Calculated properties

## PdNiGeSi (Pmc21), Pt substituting for Ni, 1 in 8
GGA-PBEsol results
lattice constant a: 3.428 Å
lattice constant b: 5.948 Å
lattice constant c: 5.499 Å
mean distance from the doped site to its 6 nearest neighbours: 2.490 Å
change in volume per atom: 1.592 %

## W2MoGe2Si4 (Imm2), (0 1 0)-oriented surface, 19.6 Å film
r2SCAN meta-GGA results
remark: doubtful: it includes the strain energy of another functional's geometry
surface energy: 2.38 J/m2

## potassium lanthanum molybdenum oxide (KLaMoO4) (P4/nmm), Bi-on-Mo substitution, 1 in 4
GGA-PBEsol results
lattice constant a: 3.971 Å
lattice constant c: 13.73 Å
mean distance from the doped site to its 6 nearest neighbours: 2.373 Å
change in volume per atom: 6.657 %

## ilmenite-type ZnTiO3 (R-3)
rigid-ion Morse (force field) results
volume: 10.4 Å³/atom

## wulfenite (PbMoO4) (I41/a), (0 0 1)-oriented surface, 6.2 Å film
HSE06@PBE results
electron affinity: 3.54 eV

## ordered Sb2Se0.5Te2.5 (C2/m), (0 1 0)-oriented surface, 4.2 Å film
r2SCAN meta-GGA results
remark: doubtful: it includes the strain energy of another functional's geometry
surface energy: 0.14 J/m2

## AuCu5 intermetallic, film with its surfaces parallel to the (001) planes, about 13 Å thick ({111} on the underlying cubic axes)
GGA-PBEsol results
computed band gap: 0.00 eV

## Pb3S2Se (I4/mmm), P-on-S substitution, 1 in 10
GGA-PBEsol results
substitution energy: 1.78 eV

## θ-TaN (P-6m2), (11-20)-oriented surface, 7.3 Å film
GGA-PBEsol results
mean distance to the nearest neighbour: 2.132 Å
distance between the film's outermost nuclei: 5.668 Å
shortest distance between two atoms: 2.047 Å

## strontium silicide (SrSi2) (R-3m), neutral Sr monovacancy, 36-atom cell, Si-rich
GGA-PBE results
remark: doubtful: it includes the strain energy of another functional's geometry
formation energy: 1.14 eV

## ordered AlAs0.75P0.25 (P-43m)
DFT-LDA results
formation energy: -0.53 eV/atom

## HfZrS2Se2 (Cm)
HSE06@PBE results
computed band gap: 1.28 eV